Simulation summary

Compound & System & Functional & Remark & Solid-to-gas enthalpy change at 298 K [kJ/mol] \\
\hline
solid Sn(tBu)2(OAc)2 & molecular crystal, space group P21/c, 4 formula units per primitive cell & r2SCAN+rVV10//rev-vdW-DF2 & the same calculation in rev-vdW-DF2 missed its lab check on differences between like compounds & 109.7 \\
sublimation 1/2 Ag2(C10H19N2)2(s) → AgC10H19N2(g) (C10H19N2 has SMILES CC(C)(C)N=C1CCC(C)(C)[N-]1) & molecular crystal, space group P21/c, 2 formula units per primitive cell & PBE0-D4//rev-vdW-DF2 & the same calculation in rev-vdW-DF2 missed its lab check on differences between like compounds & 238.0 \\
solid C15H30N3O6Sb (SMILES CCN(CC)C(=O)[O][Sb]([O]C(=O)N(CC)CC)[O]C(=O)N(CC)CC) & molecular crystal, space group R-3, 2 formula units per primitive cell & r2SCAN-D4//rev-vdW-DF2 & the same calculation in rev-vdW-DF2 missed its lab check on differences between like compounds & 165.7 \\
sublimation 1/2 Au2(C10H17N2)2(s) → AuC10H17N2(g) (C10H17N2 has SMILES CC1(C)CC2CC(C)(C)[N-]C2=N1) & molecular crystal, space group Pbca, 4 formula units per primitive cell & rev-vdW-DF2 & this method missed its lab check on differences between like compounds; this functional's sublimation energies depend on the pseudopotentials & 342.7 \\
solid Ba(C14H23)2(thf) (C14H23 has SMILES CC(C)c1cc(C(C)C)c(C(C)C)[cH-]1) & molecular crystal, space group C2/c, 2 formula units per primitive cell, hypothetical packing copied from the Sr analogue & rev-vdW-DF2 & this method missed its lab check on differences between like compounds; this functional's sublimation energies depend on the pseudopotentials & 184.2 \\
solid Au(CNtBu)(CF3) (CF3 has SMILES F[C-](F)F) & molecular crystal, space group P21/c, 8 formula units per primitive cell, an ordered model of a disordered crystal & r2SCAN+rVV10//rev-vdW-DF2 & the same calculation in rev-vdW-DF2 missed its lab check on differences between like compounds & 117.0 \\
solid Sr(C5Me5)2(thf)2 & molecular crystal, space group C2/c, 4 formula units per primitive cell & r2SCAN+rVV10//rev-vdW-DF2 & the same calculation in rev-vdW-DF2 missed its lab check on differences between like compounds & 184.2 \\